DFT results

silicon (100) surface, 2×1 dimer reconstruction, with one hydrogen atom on each dimer atom, reaction Si-H* + Si2Cl6 → Si-Si(SiCl3)Cl2* + HCl, A = 1.18 nm² per cell by HSE06-D3(BJ)//r2SCAN+rVV10 (remark: r2SCAN+rVV10 missed its lab check on barriers) → E_TS − E_IS, with the adsorbed state as initial state (IS) 1.87 eV, E_TS relative to the separated reactants 1.17 eV
SiOCH model surface of methylated a-SiO2 (2.8 Si-CH3/nm², 1.4 OH/nm²), reaction BuCCH → C6H9* + H* (by C-H scission, opening one of the surface's Si-O bonds; BuCCH = 1-hexyne), A = 1.45 nm² per cell by r2SCAN+rVV10 (remark: this method missed its lab check on barriers; one patch of a glass that a learned potential made; the slab may have a lower form) → E_TS − E_IS, with the adsorbed state as initial state (IS) 2.48 eV, E_TS relative to the separated reactants 1.70 eV